Simulation summary

cubic Li₃AgCl₄ (Pm3̄m, cubic) / PBEsol / Γ-point frequency of the computational cell's topmost phonon branch: 232.1 cm⁻¹ / excess enthalpy over a mechanical mixture of Fm3̄m LiCl and Fm3̄m AgCl: 27.05 meV/atom
rock-salt InN (Fm-3m) / PBE+D3 / Γ-point frequency of the computational cell's topmost phonon branch: 464.1 cm⁻¹
Mg3SiGe2N6 (P31m) / PBE / Γ-point frequency of the computational cell's topmost phonon branch: 969.1 cm⁻¹ / excess enthalpy over a mechanical mixture of P3m1 MgGeN₂ and P3m1 MgSiN₂: -7.252 meV/atom
cubic CaMg₃F₈ (Pm3̄m, cubic) / PBE / Γ-point frequency of the computational cell's topmost phonon branch: 464.8 cm⁻¹